Computed values

When KScTe2 in No. 194 is calculated with HSE06, the calculated smallest direct gap is 2.283 eV and the harmonic average of the effective mass of holes over crystal directions is 0.344 m_e.